DFT results

an N dangling bond (backed by two Si) near the interface of SiO2 on Si3N4 (model 2), 1.2 Å into the amorphous Si3N4 from interface 2 by TASK (remark: one site in one model; the same calculation in HSE06 missed its lab check) -> effective correlation energy U (negative for negative-U behavior), charge state 0 1.74 eV
gas-phase reaction In(NEtMe) → InH + MeN=CHMe by ωB97M-V//PBE0-D3(BJ) (remark: not checked against measurements) -> ΔH$_{rxn}$ at 298 K 123.1 kJ/mol, reaction Gibbs energy, Δ$_r$G, at T = 298 K and p = 1 bar 80 kJ/mol, reaction Gibbs energy, Δ$_r$G, at T = 500 K and p = 1 bar 50 kJ/mol, reaction Gibbs energy, Δ$_r$G, at T = 700 K and p = 1 bar 19 kJ/mol
RuCp2 adsorbed on Al-terminated RuAl(100) by rev-vdW-DF2 (remark: this method missed its lab check on binding energies) -> ΔG$_{ads}$ (harmonic approximation, 200 °C, 10 Pa) 0.64 eV, ΔG$_{ads}$ (harmonic approximation, 300 °C, 10 Pa) 0.88 eV, ΔG$_{ads}$ (harmonic approximation, 400 °C, 10 Pa) 1.11 eV
glassy Ga$_2$O$_3$, O atom (bonded to 3 Ga; 2.68 Å from the defect) at an O vacancy holding one H (charge -1; as H on metal; the missing O was bonded to 3 Ga; nearest metals Ga at 1.7 Å, Ga at 1.9 Å, Ga at 2.2 Å, Ga at 2.7 Å and Ga at 3.2 Å) by HSE06 on r2SCAN geometries (remark: such values missed their lab check; a learned potential made the glass; metals trap two of the electrons, and in HSE06 such forms are almost never as stable as charge +1) -> oxygen-17 quadrupolar coupling C_Q 5.96 MHz
an isolated pair of neutral Cl and Ge atoms, lowest electronic state found, head-on collision, by centre-of-mass energy by scalar-relativistic CCSD(T) (remark: not checked against measurements) -> distance of closest approach at 1 eV 1.638 Å, distance of closest approach at 3 eV 1.575 Å, distance of closest approach at 10 eV 1.437 Å, distance of closest approach at 30 eV 1.241 Å, distance of closest approach at 100 eV 0.968 Å, distance of closest approach at 300 eV 0.721 Å
SiHCl$_3$ adsorbed on the Cu (111) facet by detailed balance with unit sticking on optB88-vdW//rev-vdW-DF2 (remark: the same calculation in rev-vdW-DF2 missed its lab check on binding energies) -> desorption rate constant at 200 °C, log10(k/s⁻¹) 11.2, desorption rate constant at 300 °C, log10(k/s⁻¹) 12.0, desorption rate constant at 400 °C, log10(k/s⁻¹) 12.4
gaseous ScCl2(OiPr), name: dichloro(isopropoxo)scandium by binary-encounter-Bethe (BEB) theory on Hartree-Fock orbitals with an ωB97M-V threshold (remark: not checked against measurements; Hartree-Fock's electronic state may differ from DFT's) -> total electron-impact ionization cross section at the peak 18.3 Å², electron energy E$_{max}$ at peak ionization cross section 76 eV
diamond (C), substitutional Cu dopant, at the chemical-potential limit giving the lowest formation energy, Δμ(Cu) = 0 eV, Δμ(C) = 0.12 eV (elemental references) by r2SCAN with HSE06 band edges (remark: not converged with the cell's size; not checked against measurements) -> defect formation energy ΔH$_D$,q (q = +2, E$_F$ = E$_V$) 7.91 eV, defect formation energy ΔH$_D$,q (q = +1, E$_F$ = E$_V$) 8.19 eV, defect formation energy ΔH$_D$,q (q = 0, E$_F$ = E$_V$) 9.26 eV, defect formation energy ΔH$_D$,q (q = -1, E$_F$ = E$_V$) 12.15 eV, defect formation energy ΔH$_D$,q (q = -2, E$_F$ = E$_V$) 16.30 eV, midgap formation energy 9.26 eV
gaseous InCl2(OCH2CF3) by PBE0-D3(BJ) -> shortest In-Cl distance, centre to ligand 2.290 Å, longest In-Cl bond length, centre to ligand 2.304 Å, distance from the central In to the ligand O atom 1.993 Å, partial charge on the central In from IAO population analysis 1.15 e, central-atom In charge from Bader charge analysis 1.74 e
gas-phase dissociation Ru(cod)(CO)3 → Ru(CO)3 + cod, cod: 1,5-cyclooctadiene by r2SCAN-D4//ωB97X-D3(BJ) (remark: not checked against measurements) -> BDE(0 K) 2.52 eV
CH3CCHCCH3 adsorbed on Co/Si-terminated CoSi(100) by RPBE//rev-vdW-DF2 (remark: the same calculation in rev-vdW-DF2 missed its lab check) -> formation energy relative to CH$_4$(g) and H$_2$(g) 6.25 eV
one Ta atom in Al(111) (substitutional site, top surface layer) by rev-vdW-DF2 (remark: this method missed its lab check on pure metals) -> Ta-for-Al substitution energy vs. solid tantalum and aluminum 0.08 eV, energy change on moving the impurity to this site from an equivalent site 4.7 Å below the surface 0.91 eV